Simulation summary

formula; space group; case; functional; remark; γ_surf [J/m^2]
In2GaTe2Se; I4mm; (100) surface, 6.3 Å film; HISS; doubtful: it includes the strain energy of another functional's geometry; 0.24
MnP-type tungsten monophosphide; Pnma; (010) facet, 9.7 Å film; PET-OMat-S (machine-learned potential); -; 1.87
beryllium zinc telluride BeZnTe2; Cm; (010) facet, 4.1 Å film; MACE-MPA-0 (machine-learned potential); -; 0.22
vanadium germanide V7Ge; I4/mmm; (100) facet, 8.4 Å film; hybrid DFT (HSE06); doubtful: it includes the strain energy of another functional's geometry; 2.60
CrPd8; I4/mmm; (100) surface, 8.2 Å film; DFT (r2SCAN); not the ground state; 1.85
scheelite-type scandium orthovanadate; -; (101) facet, 8.8 Å film; MACE-MPA-0 (machine-learned potential); -; 0.62
SrMg2Ag4; I4/mmm; (100) surface, 7.2 Å film; r2SCAN+SOC; doubtful: it includes the strain energy of another functional's geometry; 0.96
Ca2AuGa intermetallic; P4/mmm; (110) facet, 7.6 Å film; DFT (LDA); doubtful: it includes the strain energy of another functional's geometry; 1.00
monoclinic indium orthoniobate; -; (001) facet, 5.1 Å film; optB86b-vdW; doubtful: it includes the strain energy of another functional's geometry; 1.35
cesium praseodymium sulfide CsPrS2; R-3m; (11-20) facet, 8.4 Å film; DFT (PBEsol); -; 0.56
Ag3AsCa3Sb2; P-62m; (10-10) facet, 6.3 Å film; DFT (PBEsol); -; 0.94
CsSmS2; R-3m; (11-20) surface, 4.2 Å film; CHGNet 0.3.0 (machine-learned potential); -; 0.30
Pt4AuCu; P4/mmm; (110) surface, 3.9 Å film; hybrid DFT (HSE06); doubtful: it includes the strain energy of another functional's geometry; 1.87
Ir3Se2Te4; C2/m; (110) facet, 3.9 Å film; N12; doubtful: it includes the strain energy of another functional's geometry; 0.73
sodium barium ruthenium oxide NaBa2RuO6; Fm-3m; (110) facet, 5.8 Å film; hybrid DFT (HSE06); doubtful: it includes the strain energy of another functional's geometry; 0.40
strontium dioxide; Immm; (100) facet, 6.3 Å film; SevenNet-0 (machine-learned potential); -; 0.72
manganese platinum germanide MnPt7Ge2; I4/mmm; (100) facet, 5.9 Å film; DFT (r2SCAN); -; 1.74
lithium barium arsenide Li2BaAs2; I4/mmm; (100) facet, 11.2 Å film; PET-MAD-S 1.6 (machine-learned potential); -; 0.95
vanadium tetraphosphide; C2/c; (001) facet, 10.8 Å film; DFT (r2SCAN); -; 0.97
BHf4In2N; P-3m1; (10-10) facet, 11.5 Å film; PET-MAD-S 1.6 (machine-learned potential); -; 2.35
cubic mercury difluoride; -; (110) facet, 3.9 Å film; MACE-MPA-0+D3(BJ) (machine-learned potential); -; 0.47
SrHfP2; R3m; (11-20) surface, 11.5 Å film; PET-MAD-S 1.6 (machine-learned potential); -; 1.00
yttrium cobalt tin germanide YCo4Sn2Ge4; I-42m; (001) facet, 12.5 Å film; DFT (r2SCAN); -; 1.29
AsHfP; P4/nmm; (100) facet, 14.3 Å film; DFT (LDA); doubtful: it includes the strain energy of another functional's geometry; 1.69